Formula	Space group	Theory	Result
HfTa3Si4	No. 59	PET-OMAD-S (machine-learned potential)	lowest zone-center optical phonon frequency (negative if imaginary) -53.01 cm^-1
Pb3GeTe4	No. 123	LAK	enthalpy of formation -0.31 eV per atom